crystal  symmetry  system  theory  remark  result  experiment
yttrium scandium nitride Y$_2$Sc$_3$N$_5$  C2/m  -  LC-ωPBE  -  volume 12.6 Å³/atom  -
barium oxide BaO$_2$  Cmcm  -2.4% uniaxial deformation along [010]  B3LYP  -  computed smallest direct gap 4.696 eV  -
tantalum niobium titanium carbide Ta$_2$NbTi$_3$C$_3$  P3m1  -  DFT (r2SCAN)  -  density of states within about 0.2 eV of the Fermi level 0.961 states/eV per atom  -
pyrite-type SiO$_2$  -  pressurized to 6 GPa  vdW-DF3-opt1  -  computed band gap 4.60 eV  SiO2 (phase not stated) at ambient pressure: band gap = 9.0 eV (indirect)
Mg4Au4GaSn3  P-43m  -  DFT (r2SCAN)  -  lowest optical phonon at the zone centre (negative if imaginary) 64.14 cm⁻¹  -
Ga$_2$AlPAs$_2$  Cm  -  DFT (r2SCAN)  -  lowest optical phonon at the zone centre (negative if imaginary) 90.94 cm⁻¹; mean lattice thermal conductivity at 300 K 34.58 W/(m K); mean lattice thermal conductivity at 300 K with a single isotope of each element 35.26 W/(m K)  -
K2PdF3Cl  Amm2  -  r2SCAN+D3(BJ)-ATM  doubtful  electron effective mass 1.63 m_e  -
In4SiO8  C2/m  -  DD-RSH-CAM  -  computed band gap 4.17 eV  -
Al$_3$BP$_3$As  Pmm2  -0.5% equibiaxial strain in (001)  ωB97X  -  computed band gap 5.87 eV  -
In$_3$Ga$_3$S$_3$Te$_2$Se  P31m  -  SevenNet-0+D3(BJ) (machine-learned potential)  -  formation energy -0.45 eV/atom  -
ordered Mg$_{0.75}$Hg$_{0.25}$O  R-3m  -  DFT (LDA)  -  computed smallest direct gap 1.536 eV  -
cadmium silver zirconium sulfide CdAg$_2$ZrS$_4$  I-4  -  hybrid DFT (HSE06)  -  volume 25.0 Å³/atom  -
zinc cadmium mercury selenide Zn$_2$CdHgSe$_4$  I-42m  -  LAK  -  electron effective mass 0.11 m_e  -
Nb$_2$GaC MAX phase  P6$_3$/mmc  +0.8% equibiaxial strain in (10-10)  GAM  -  computed band gap 0.00 eV  -
barium rhenium nitride BaReN$_3$  Cmcm  -  DFT (r2SCAN)  -  density of states within about 0.2 eV of the Fermi level 0.331 states/eV per atom  -
KCaYF6  P-6  -  PET-MAD-S 1.6 (machine-learned potential)  -  volume 13.2 Å³/atom  -